Calculated properties

We ran r2SCAN with semicore states on an O atom (bonded to 1 In, 1 Ga and 1 Zn at 1.86 to 2.08 Å) in low-density non-crystalline InGaZnO$_{4}$ (mass density 5.53 g/cm³) (defect-free, quenched sample 6) (remark: such values missed their lab check; a learned potential made the glass) and found that its ¹⁷O quadrupolar coupling constant C_Q is 4.92 MHz.